Calculated properties

With BLYP, we obtain for SiGe3N4O2 in P1 (remark: doubtful: it includes the strain energy of another functional's geometry) a mixing enthalpy with respect to Cmc21 Si2N2O and Cmc21 Ge2N2O of 3.822 meV atom⁻¹.